[r2SCAN] Gd3Rh2Tl3 [P-62m]: E_form = -0.58 eV/atom
[r2SCAN] beta-LiAl: elastic shear modulus = 41 GPa, modulus of elasticity in tension = 97 GPa
[r2SCAN] BaZnGeSe4 [Ama2, no. 40]: elastic shear modulus = 16 GPa, modulus of elasticity in tension = 41 GPa
[RPA, on RPBE's structures] L12 Fe3Ge, (1 1 1) slab, sites: 1: RPA adsorption energy of N = 0.62 eV, RPA adsorption energy of O = -0.32 eV, nitrogen adsorption energy minus oxygen adsorption energy within the random-phase approximation (RPA) = 0.94 eV
[a hydrogen-like model (on r2SCAN's band mass)] Ga3AlO6 [P-1, no. 2], interstitial silver (remark: a hydrogen-like estimate): donor level below the CBM = 0.04 eV
[r2SCAN+rVV10] ScGa7N8 [Cm, no. 8]: elastic shear modulus = 94 GPa, modulus of elasticity in tension = 242 GPa
[r2SCAN+rVV10] Cu2ZnGeSeS3 [Cm, no. 8]: magnetic moment per atom = 0.00 Bohr magnetons per atom
[HSE06] Ga4SnO7 [Pmn2_1, no. 31]: calculated direct gap E_g^dir = 4.25 eV
[the study of a defect (r2SCAN+rVV10, along one configuration coordinate)] CaAl2Br8 [C2/m, no. 12], sodium replacing calcium: full width at half maximum of the defect emission at 300 K = 0.61 eV, HR factor of the defect = 50.5
[r2SCAN+rVV10] CuAl2-type Zr2Ni: K_0 = 126 GPa [measured: bulk modulus 119 GPa (CuAl2 (C16) type, extrapolated to 0 K)]
[r2SCAN] NiSi31B16P16 [C2, no. 5]: calculated energy band gap = 0.24 eV
[r2SCAN+U] MgMo2O2(PO4)2 [P1, no. 1], (0 1 -2) slab: surface energy σ = 0.83 J m-2
[r2SCANh] KLaCr2O8 [P21/c]: magnetic moment per atom = 0.00 Bohr magnetons per atom
[r2SCAN] Sc5Ge4 [Pnma]: average vacancy-set energy = 1.65 eV
[r2SCAN] Li4MnNb2WO12 [P1]: volume per atom = 10.0 A^3/atom
[r2SCAN+rVV10] Mn5GeSi2 [Amm2, no. 38]: K_0 = 146 GPa